Calculated properties

Crystal; Space group; Theory; Remark; Result
Fr2PdC2; #164; DFT-HSE06; -; "calculated direct gap E_g^dir 2.53 eV; calculated band gap including spin-orbit coupling 2.45 eV; calculated min. direct gap (incl. SOC) 2.45 eV"
SrCaGe; Pnma; DFT-HSE06; -; "calculated direct gap E_g^dir 0.88 eV; calculated band gap including spin-orbit coupling 0.86 eV"
Li5S2Cl; #14; DFT-HSE06; -; "calculated direct gap E_g^dir 4.89 eV; calculated band gap including spin-orbit coupling 4.75 eV"
Ba2AuP; #225; DFT-HSE06; -; "calculated direct gap E_g^dir 1.30 eV; calculated band gap including spin-orbit coupling 0.97 eV; calculated min. direct gap (incl. SOC) 1.24 eV"
NaCdVO4; #63; DFT-HSE06; -; "calculated direct gap E_g^dir 4.53 eV; calculated band gap including spin-orbit coupling 4.36 eV"
CsNaRuBr6; #5; DFT-HSE06; -; calculated direct gap E_g^dir 1.78 eV
Cs2LiFe(CN)6; Fm-3m; DFT-HSE06; -; calculated direct gap E_g^dir 3.10 eV
HP3-SiS2; -; DFT-HSE06; -; "calculated direct gap E_g^dir 4.33 eV; calculated band gap including spin-orbit coupling 4.20 eV"
C12H13Cl3O; #4; DFT-HSE06; -; "calculated direct gap E_g^dir 4.26 eV; calculated band gap including spin-orbit coupling 4.26 eV"
PrCu3Fe4O12; #204; DFT-HSE06; 4f levels left out; calculated direct gap E_g^dir 2.12 eV
NdPmAl2O6; #44; DFT-HSE06; 4f levels left out; calculated direct gap E_g^dir 5.37 eV
TiP2S8Cl2; #14; r2SCAN+rVV10; -; calculated direct gap E_g^dir 1.96 eV
RbAg2AsS4; #121; DFT-HSE06; -; "calculated direct gap E_g^dir 2.09 eV; calculated band gap including spin-orbit coupling 1.70 eV"
Sr2LaPaP4; #10; DFT-HSE06; -; "calculated direct gap E_g^dir 0.84 eV; calculated band gap including spin-orbit coupling 0.71 eV; calculated min. direct gap (incl. SOC) 0.79 eV"
C6H6S6; #14; DFT-HSE06; -; "calculated direct gap E_g^dir 3.34 eV; calculated band gap including spin-orbit coupling 3.34 eV"
CsLi2TlCl6; #8; DFT-HSE06; -; "calculated direct gap E_g^dir 3.40 eV; calculated band gap including spin-orbit coupling 3.29 eV; calculated min. direct gap (incl. SOC) 3.41 eV"